First-principles data

gaseous ZnMe2(NHMe2), name: (dimethylamine)dimethylzinc / G0W0@ωB97X-D3(BJ)//ωB97X-D3(BJ) (remark: not checked against measurements) / vertical ionization energy from occupied level 2 (counted from the HOMO, degenerate levels as one) 9.2 eV / vertical ionization energy from occupied level 3 (counted from the HOMO, degenerate levels as one) 11.4 eV / vertical ionization energy from occupied level 4 (counted from the HOMO, degenerate levels as one) 12.6 eV / vertical ionization energy from occupied level 5 (counted from the HOMO, degenerate levels as one) 12.9 eV / vertical ionization energy from occupied level 6 (counted from the HOMO, degenerate levels as one) 12.9 eV / vertical ionization energy from occupied level 7 (counted from the HOMO, degenerate levels as one) 13.9 eV
gaseous ZnCl2(NMe3), name: dichloro(trimethylamine)zinc / G0W0@ωB97X-D3(BJ)//ωB97X-D3(BJ) (remark: not checked against measurements) / vertical ionization energy from occupied level 2 (counted from the HOMO, degenerate levels as one) 10.7 eV / vertical ionization energy from occupied level 3 (counted from the HOMO, degenerate levels as one) 11.1 eV / vertical ionization energy from occupied level 4 (counted from the HOMO, degenerate levels as one) 11.4 eV / vertical ionization energy from occupied level 5 (counted from the HOMO, degenerate levels as one) 11.7 eV / vertical ionization energy from occupied level 6 (counted from the HOMO, degenerate levels as one) 13.0 eV / vertical ionization energy from occupied level 7 (counted from the HOMO, degenerate levels as one) 14.2 eV
gaseous ZnCl(OMe), name: chloro(methoxo)zinc / G0W0@ωB97X-D3(BJ)//ωB97X-D3(BJ) (remark: not checked against measurements) / vertical ionization energy from occupied level 2 (counted from the HOMO, degenerate levels as one) 10.9 eV / vertical ionization energy from occupied level 3 (counted from the HOMO, degenerate levels as one) 11.9 eV / vertical ionization energy from occupied level 4 (counted from the HOMO, degenerate levels as one) 13.3 eV / vertical ionization energy from occupied level 5 (counted from the HOMO, degenerate levels as one) 14.7 eV / vertical ionization energy from occupied level 6 (counted from the HOMO, degenerate levels as one) 15.4 eV / vertical ionization energy from occupied level 7 (counted from the HOMO, degenerate levels as one) 15.6 eV